Calculated properties

When orthorhombic Ac1 Lu1 S3 (Cmcm) is calculated with r2SCAN, the density is 6.67 g/cm³, the energy above competing phases is 16 meV/atom and the cohesive energy is 5.81 eV/atom.